{"compound": "Ca3SbH(BH4)2", "space_group": "P21", "system": "gap: HSE06, wavelength: 589, thickness: 500", "method": "r2SCAN with independent particles and HSE06's gap, at long wavelengths", "long-wave refractive index by independent particles": 2.15, "long-wave birefringence by independent particles": 0.025}
{"compound": "CaCu5-type lanthanum pentanickel", "space_group": "P6/mmm", "method": "r²SCAN", "magnetic moment [μB/atom]": 0.30}